fluorine incorporated in place of oxygen in an amorphous InGaZnO4 network quenched at 3 kelvin per picosecond, Fermi level at the conduction band minimum, against ½F2 and ½O2 by DD-PBE0 (remark: a learned potential made the glass; not checked against measurements; some sites trap no further electrons; some of its traps are shallow in r2SCAN, and may ionise in a larger cell) => standard deviation over sites of the formation energy (charge -1) 0.58 eV